First-principles data

r²SCAN+rVV10 shifted to the HSE06 gap gives Cs2CeAg2Te4 (C2/m, monoclinic) a calculated onset above band gap of 0.37 eV, an onset of direct absorption at 10 per μm of 1.64 eV, a direct absorption at 589 nm of 24 per μm and an efficiency of an ideal solar cell 0.5 μm thick by direct absorption of 16.3 %. r²SCAN shifted to the HSE06 gap+SOC gives LaPoI (Pmmn, orthorhombic) a calculated onset above band gap of 0.39 eV, an onset of direct absorption at 10 per μm of 2.16 eV, a direct absorption at 589 nm of 5.9 per μm and an efficiency of an ideal solar cell 0.5 μm thick by direct absorption of 18.4 %. r²SCAN shifted to the HSE06 gap gives gamma-B a calculated onset above band gap of 0.18 eV, an onset of direct absorption at 10 per μm of 2.47 eV, a direct absorption at 589 nm of 0.00 per μm and an efficiency of an ideal solar cell 0.5 μm thick by direct absorption of 13.3 %. r²SCAN shifted to the HSE06 gap gives Hf2Pt2AlSb (I-42d) a calculated onset above band gap of 0.34 eV, an onset of direct absorption at 10 per μm of 2.18 eV, a direct absorption at 589 nm of 7.0 per μm and an efficiency of an ideal solar cell 0.5 μm thick by direct absorption of 22.0 %. r²SCAN shifted to the HSE06 gap gives LaYO2Te (I4mm) a calculated onset above band gap of 0.78 eV, an onset of direct absorption at 10 per μm of 3.11 eV, a direct absorption at 589 nm of 0.00 per μm and an efficiency of an ideal solar cell 0.5 μm thick by direct absorption of 2.9 %. r²SCAN shifted to the HSE06 gap gives CsKRuF6 (Cm) a calculated onset above band gap of 1.56 eV, an onset of direct absorption at 10 per μm of 6.34 eV, a direct absorption at 589 nm of 0.00 per μm and an efficiency of an ideal solar cell 0.5 μm thick by direct absorption of 0.6 %. r²SCAN+rVV10 shifted to the HSE06 gap gives KAgOsBr6 (P312, trigonal) a calculated onset above band gap of 0.11 eV, an onset of direct absorption at 10 per μm of 1.35 eV, a direct absorption at 589 nm of 18 per μm and an efficiency of an ideal solar cell 0.5 μm thick by direct absorption of 28.7 %. r²SCAN+rVV10 shifted to the HSE06 gap predicts that Y6IrI10 (P-1, triclinic) has a calculated onset above band gap of 0.05 eV, an onset of direct absorption at 10 per μm of 1.89 eV, a direct absorption at 589 nm of 14 per μm and an efficiency of an ideal solar cell 0.5 μm thick by direct absorption of 11.6 %. r²SCAN shifted to the HSE06 gap gives α-BaZn2As2 (Pnma, orthorhombic) a calculated onset above band gap of 0.66 eV, an onset of direct absorption at 10 per μm of 1.93 eV, a direct absorption at 589 nm of 14 per μm and an efficiency of an ideal solar cell 0.5 μm thick by direct absorption of 14.9 %. r²SCAN+rVV10 shifted to the HSE06 gap predicts that K2CuIBr6 (I4/mmm) has a calculated onset above band gap of 0.10 eV, an onset of direct absorption at 10 per μm of 0.93 eV, a direct absorption at 589 nm of 50 per μm and an efficiency of an ideal solar cell 0.5 μm thick by direct absorption of 17.0 %. r²SCAN shifted to the HSE06 gap predicts that Li2VHO2 (P-3m1, trigonal) has a calculated onset above band gap of 0.46 eV, an onset of direct absorption at 10 per μm of 2.98 eV, a direct absorption at 589 nm of 0.00 per μm and an efficiency of an ideal solar cell 0.5 μm thick by direct absorption of 4.0 %. r²SCAN+U shifted to the HSE06 gap gives SrCa3Mn2O8 (P4mm, tetragonal) a calculated onset above band gap of 0.27 eV, an onset of direct absorption at 10 per μm of 3.49 eV, a direct absorption at 589 nm of 0.00 per μm and an efficiency of an ideal solar cell 0.5 μm thick by direct absorption of 7.3 %.